1. aminated monoclinic HfO2(001), with 3.8 bridging NH2 and 3.8 bridging OH per nm², then modified (NH2 replaced by Br: 0.9 per nm²), recoil ejection of Br from the surface, kick along the outward normal to the Br atom, which has 1 Br-Hf bond to the surface and lies 0.19 Å below the highest atom, 1.06 nm² cell at 0 K, one trajectory after a recoil of 5.912 eV: r2SCAN molecular dynamics maximum restoring force F_max on Br 1.25 eV/Å, outward normal displacement of Br at peak force 0.71 angstrom, exit angle relative to the surface normal as the bromine breaks free 4 deg, lateral kinetic energy of the Br atom as it clears the surface 0.01 eV, slab KE as Br clears the surface 0.14 eV, maximum slab-atom displacement d_max as the Br clears the surface 0.64 angstrom
2. IGZO (P2/m), iridium-on-gallium substitution (IrGa), Ga and Zn ordered in rows, charge 0, spin 1, about Cs symmetry, nucleus: In with 6 O at 2.15 to 2.23 Å, 3.65 Å from the atom with the most spin, mean of 2 alike: r2SCAN on HSE06 geometries quadrupolar coupling constant C_Q of ¹¹⁵In 149 MHz, N↑ − N↓ in the atom's Voronoi cell 0.001 electrons
3. hexagonal La2O3 (P-3m1), Fe on La's site, net spin 6 μB at charge +1 and 5 μB at charge 0: HISS (remark: such values missed their lab check) Franck–Condon relaxation energy in charge state +1 after a vertical transition from charge state 0 1.14 eV, Huang-Rhys parameter for charge state +1, from the relaxed geometry of charge state 0 40, effective phonon energy at charge +1, +1/0 configuration coordinate 23 meV, Franck–Condon relaxation energy in charge state 0 after a vertical transition from charge state +1 1.24 eV, Huang-Rhys parameter for charge state 0, from the relaxed geometry of charge state +1 41, effective phonon energy at charge 0, +1/0 configuration coordinate 26 meV
4. 4H-silicon carbide (P63mc), carbon interstitial neighboring a scandium-on-silicon substitution (C_i–Sc_Si), most stable geometry for each charge state: DFT-HSE06 (remark: not checked against measurements) ΔV_rel (q = +1, E_F = E_V) 19.2 Å3, Ω_rel for q = +1 with E_F at the conduction-band minimum 19.6 Å3, gradient of formation energy against tensile biaxial strain, (001) plane, charge +1, p-type limit (E_F at VBM) -774 meV/%, dE_f/dε for uniaxial stress ∥ [100] (ε > 0 in tension, q = +1, E_F = E_VBM, min. over orientations) -344 meV/%, max. dE_f/dε over orientations (uniaxial stress ∥ [100], tensile ε > 0, q = +1, E_F = E_VBM) -231 meV/%